Calculated properties

ThPb (space group R-3m) / r2SCAN+SOC / ΔE relative to P4/mmm: 135.7 meV atom⁻¹
USn (space group R-3m) / LDA (remark: doubtful: it includes the strain energy of another functional's geometry) / ΔE relative to P4/mmm: -25.45 meV atom⁻¹
rhombohedral AgRu (space group #166) / RPA@r2SCAN (remark: doubtful: it includes the strain energy of another functional's geometry) / ΔE relative to P4/mmm: -103.7 meV atom⁻¹
tetragonal AgTi (space group #141) / RPA@PBEsol (remark: doubtful: it includes the strain energy of another functional's geometry) / ΔE relative to P4/mmm: 56.78 meV atom⁻¹
cubic AgMgY2 (space group #225) / RPA@r2SCAN / ΔE relative to P4/mmm: 33.70 meV atom⁻¹
cubic AuFe (space group #221) / RPA@PBEsol (remark: not the ground state; doubtful: it includes the strain energy of another functional's geometry) / ΔE relative to P4/mmm: 55.09 meV atom⁻¹
VPd2Au (space group R-3m) / RPA@r2SCAN / ΔE relative to P4/mmm: 62.35 meV atom⁻¹
cubic Au2CoSn (space group #216) / RPA@PBEsol (remark: doubtful: it includes the strain energy of another functional's geometry) / ΔE relative to P4/mmm: 3.72 meV atom⁻¹
tetragonal CuPdTi4 (space group #97) / optB88-vdW (remark: doubtful: it includes the strain energy of another functional's geometry) / ΔE relative to P4/mmm: 130.6 meV atom⁻¹